{"formula": "La₅Si₃O", "sg": "P6₃/mcm, #193", "case": "fluorine at the oxygen position (F_O), 1 of 4 replaced", "xc": "DFT-PBEsol", "ΔE_sub [eV]": 0.30}
{"formula": "V₃Mo₄", "sg": "R3̄, #148", "case": "iron at the molybdenum position (Fe_Mo) (next to 2 Mo and 6 V), 1 of 16 replaced", "xc": "DFT-PBEsol", "remark": "doubtful", "ΔE_sub [eV]": 0.11}
{"formula": "Si₅C", "sg": "P2/m, #10", "case": "gallium at the silicon position (Ga_Si) (site 3 of 5), 1 of 20 replaced", "xc": "DFT-HSE06", "remark": "doubtful: the cell isn't fully relaxed", "ΔE_sub [eV]": 0.71}
{"formula": "Chevrel phase Mo₆CdS₈", "case": "selenium at the sulfur position (Se_S) (next to 1 Cd and 3 Mo), 1 of 16 replaced", "xc": "DFT-r2SCAN", "ΔE_sub [eV]": 0.57}
{"formula": "In₆NP₅", "sg": "Pmm2, #25", "case": "iron at the indium position (Fe_In) (site 4 of 4), 1 of 12 replaced", "xc": "DFT-PBEsol", "remark": "doubtful", "ΔE_sub [eV]": 1.25}
{"formula": "scheelite-type ScVO₄", "sg": "I4₁/a, #88", "case": "palladium at the vanadium position (Pd_V), 1 of 4 replaced", "xc": "r²SCAN+rVV10", "ΔE_sub [eV]": 9.76}
{"formula": "HfGe₃O₈", "sg": "P2/m, #10", "case": "silver at the germanium position (Ag_Ge) (site 2 of 2), 1 of 12 replaced", "xc": "DFT-HSE06", "ΔE_sub [eV]": 7.67}
{"formula": "Zr₄N₃", "sg": "P1̄, #2", "case": "titanium at the zirconium position (Ti_Zr) (5-fold site), 1 of 16 replaced", "xc": "optPBE-vdW", "remark": "doubtful: it includes the strain energy of another functional's geometry", "ΔE_sub [eV]": 0.34}
{"formula": "ordered Zr₀.₅Ti₀.₅TaSi₄", "sg": "C2, #5", "case": "niobium at the tantalum position (Nb_Ta), 1 of 6 replaced", "xc": "DFT-HSE06", "ΔE_sub [eV]": -0.44}
{"formula": "Pd₇ZnSb₂As₂", "sg": "C2/m, #12", "case": "gallium at the zinc position (Ga_Zn), 1 of 4 replaced", "xc": "DFT-PBEsol", "ΔE_sub [eV]": -0.77}
{"formula": "Mg₃HfIn₄", "sg": "C2/m, #12", "case": "cadmium at the magnesium position (Cd_Mg) (next to 4 Hf and 8 In), 1 of 12 replaced", "xc": "MACE-MPA-0 (machine-learned potential)", "ΔE_sub [eV]": 0.25}
{"formula": "Nb₅Se₄", "sg": "I4/m, #87", "case": "zirconium at the niobium position (Zr_Nb) (12-fold site), 1 of 15 replaced", "xc": "MACE-MPA-0 (machine-learned potential)", "ΔE_sub [eV]": -0.44}
{"formula": "CoAl₇", "sg": "P2/m, #10", "case": "copper at the aluminum position (Cu_Al) (site 2 of 5), 1 of 28 replaced", "xc": "DFT (LDA)", "remark": "doubtful: it includes the strain energy of another functional's geometry", "ΔE_sub [eV]": -0.23}
{"formula": "HfZrNb2N4", "sg": "P3m1", "case": "Bi substituting for Nb (site 1 of 2), 1 in 8", "xc": "mBEEF", "remark": "doubtful: it includes the strain energy of another functional's geometry", "ΔE_sub [eV]": 6.45}
{"formula": "K₂BaCd₂Te₄", "sg": "P1̄, #2", "case": "antimony at the cadmium position (Sb_Cd), 1 of 6 replaced", "xc": "DFT-HSE06", "remark": "doubtful: it includes the strain energy of another functional's geometry", "ΔE_sub [eV]": 2.07}
{"formula": "ordered ReS₀.₅Se₀.₅Te", "case": "polonium at the sulfur position (Po_S) in a sheet, 1 of 6 replaced", "xc": "DFT-PBEsol", "remark": "doubtful: the cell isn't fully relaxed", "ΔE_sub [eV]": 1.52}
{"formula": "chalcopyrite AgInTe₂", "case": "rhenium at the silver position (Re_Ag), 1 of 10 replaced", "xc": "DFT-r2SCAN", "ΔE_sub [eV]": 3.99}
{"formula": "H-phase Ti₂AlN", "case": "selenium at the nitrogen position (Se_N), 1 of 8 replaced", "xc": "DFT-r2SCAN", "ΔE_sub [eV]": 5.02}
{"formula": "AgCu₃Al₆", "sg": "P3m1, #156", "case": "palladium at the copper position (Pd_Cu) (site 1 of 3), 1 of 12 replaced", "xc": "r²SCAN+SOC", "remark": "doubtful", "ΔE_sub [eV]": -1.75}
{"formula": "Ta3Al2C", "sg": "P4132", "case": "Zn substituting for Al, 1 in 8", "xc": "DFT-HSE06", "remark": "doubtful: it includes the strain energy of another functional's geometry", "ΔE_sub [eV]": 0.30}
{"formula": "Ru", "case": "substitutional zinc dopant (Zn_Ru), 1 of 36 replaced", "xc": "DFT-HSE06", "ΔE_sub [eV]": 0.55}
{"formula": "NbWCo₆", "sg": "P6̄m2, #187", "case": "palladium at the cobalt position (Pd_Co) (site 1 of 2), 1 of 18 replaced", "xc": "DFT-r2SCAN", "remark": "doubtful: it includes the strain energy of another functional's geometry", "ΔE_sub [eV]": -0.64}
{"formula": "Sc4Ir7Ge6", "sg": "Im-3m", "case": "Ti substituting for Sc, 1 in 8", "xc": "r²SCAN+SOC", "ΔE_sub [eV]": 1.23}
{"formula": "CuAlTe₂", "sg": "I4̄2d, #122", "case": "nickel at the copper position (Ni_Cu), 1 of 8 replaced", "xc": "WC", "remark": "doubtful: it includes the strain energy of another functional's geometry", "ΔE_sub [eV]": 0.75}
{"formula": "PdPtGe", "sg": "P63mc", "case": "Al substituting for Ge, 1 in 12", "xc": "DFT-r2SCAN", "ΔE_sub [eV]": -1.05}
{"formula": "ordered In₀.₆₂₅Al₀.₃₇₅As₀.₂₅Sb₀.₇₅", "sg": "Pm, #6", "case": "selenium at the antimony position (Se_Sb) (site 1 of 6), 1 of 12 replaced", "xc": "DFT-HSE06", "remark": "doubtful", "ΔE_sub [eV]": 0.05}
{"formula": "Ti₂Ni", "sg": "Fd3̄m, #227", "case": "lead at the titanium position (Pb_Ti) (14-fold site), 1 of 16 replaced", "xc": "DFT-HSE06", "ΔE_sub [eV]": 0.25}
{"formula": "Ta₂V₃Rh", "sg": "P6₃/mmc, #194", "case": "hafnium at the tantalum position (Hf_Ta), 1 of 12 replaced", "xc": "PET-OMat-S (machine-learned potential)", "ΔE_sub [eV]": -0.27}
{"formula": "Sr5Ge3", "sg": "I4/mcm", "case": "Sb substituting for Ge (9-fold site), 1 in 12", "xc": "DFT-r2SCAN", "ΔE_sub [eV]": -1.01}
{"formula": "Ca₂RuZn₃", "sg": "R3̄m, #166", "case": "europium at the calcium position (Eu_Ca), 1 of 8 replaced", "xc": "DFT-r2SCAN", "ΔE_sub [eV]": 0.05}
{"formula": "CuHg₂AlTe₄", "sg": "Pmn2₁, #31", "case": "nickel at the aluminum position (Ni_Al), 1 of 4 replaced", "xc": "SevenNet-0 (machine-learned potential)", "ΔE_sub [eV]": 1.09}
{"formula": "SrZn11", "sg": "I41/amd", "case": "Au substituting for Zn (site 1 of 3), 1 in 22", "xc": "r²SCAN+SOC", "remark": "doubtful: it includes the strain energy of another functional's geometry", "ΔE_sub [eV]": -0.67}